At the transition-state theory with Eckart tunneling on CCSD(T)//ωB97X-D3(BJ) (ωB97X-V for some structures) level, the bimolecular gas-phase exchange WOF4 + SiH2Cl2 → WH(O)F3 + SiHCl2F (remark: not checked against measurements; its basis overbinds saddles with such heavy atoms, so the barrier is probably too low) shows a log10 of the rate constant in cm³ molecule⁻¹ s⁻¹ (100 °C, high-pressure limit) of -25.4, a log10 of the rate constant in cm³ molecule⁻¹ s⁻¹ (200 °C, high-pressure limit) of -23.1, a log10 of the rate constant in cm³ molecule⁻¹ s⁻¹ (300 °C, high-pressure limit) of -21.7 and a log10 of the rate constant in cm³ molecule⁻¹ s⁻¹ (400 °C, high-pressure limit) of -20.6.